Calculated properties

At the r2SCAN+rVV10 level, Cl atom adsorbed on bare NiAl(110) (at an adsorbate coverage of 1.08 per square nanometre) shows a Bader charge on the adsorbate (net, positive for electron loss) of -0.73 e, a Δφ upon adsorption of -0.05 eV and an unsigned net spin moment of the adsorbate by Hirshfeld population analysis of 0.00 Bohr magnetons.
According to r2SCAN+rVV10, CH3 on Si(100)-(2×1) with each dimer atom capped by a single Cl (molecular adsorption, coverage 0.85 nm⁻²) (remark: a bond of the surface opens) has a Bader charge on the adsorbate (net, positive for electron loss) of -0.63 e, an E_vac(after adsorption) − E_vac(before adsorption) of -0.08 eV and an unsigned net spin moment of the adsorbate by Hirshfeld population analysis of 0.01 Bohr magnetons.
At the rev-vdW-DF2 level, TaF(ads) on nitrogen-terminated ε-TaN(10-11) shows a Bader charge on the adsorbate (net) of 0.74 e, a work-function difference between the surface with and without the adsorbate, one adsorbate per 1.12 nm² of 0.43 eV and a highest harmonic vibrational frequency of the adsorbate of 628 1/cm.
According to r2SCAN+rVV10, HBr adsorbed on Ir(111), with a quarter layer of O in fcc hollows (2×2) (coverage 0.98 per nm², intact) (remark: at best metastable, as a reacted form is lower in r2SCAN+rVV10) has a Bader charge on the adsorbate (net, positive for electron loss) of 0.19 e and a Δφ upon adsorption of -0.54 eV.
At the rev-vdW-DF2 level, CH3CHCH(ads) on CoAl(110) with Al/Co termination shows a Bader charge on the adsorbate (net) of -0.78 e, a work-function difference between the surface with and without the adsorbate, one adsorbate per 0.91 nm² of -0.43 eV and a highest harmonic vibrational frequency of the adsorbate of 3008 1/cm.
At the r2SCAN+rVV10 level, HfI4 adsorbed on fluorinated α-Al2O3(0001), with 15.3 bridging F per nm² (coverage 0.73 per nm², intact) shows a Bader charge on the adsorbate (net, positive for electron loss) of 0.06 e and an E_vac(after adsorption) − E_vac(before adsorption) of 0.07 eV.
According to rev-vdW-DF2, Ta(CH3NCH2)(N(CH3)2)4 adsorbed on Al-terminated Al3Ta(110) has a Bader charge on the adsorbate (net) of -1.02 e, a work-function difference between the surface with and without the adsorbate, one adsorbate per 1.86 nm² of -0.73 eV and a highest harmonic vibrational frequency of the adsorbate of 3054 1/cm.
According to r2SCAN+rVV10, SiH3 adsorbate on the (101) surface of α-cristobalite SiO2 bearing 2.4 Me3SiO– and 2.4 OH groups per nm² (molecular adsorption, coverage 0.61 nm⁻²) (remark: distant slab atoms move, so it may depend on the cell's size; one of several forms of this termination; at best metastable, as a reacted form is lower in r2SCAN+rVV10) has a Bader charge on the adsorbate (net, positive for electron loss) of 0.03 e, an E_vac(after adsorption) − E_vac(before adsorption) of 0.06 eV and an unsigned net spin moment of the adsorbate by Hirshfeld population analysis of 0.91 Bohr magnetons.